According to rev-vdW-DF2, CH₃CHCH₂/Mo(110) has a zero-point energy change on adsorption of -0.04 eV, a net Bader charge on the adsorbate of -0.77 e, a work function change on adsorption (one adsorbate per 1.12 nm²) of -0.45 eV and a highest harmonic wavenumber of the adsorbate of 2996 cm-1.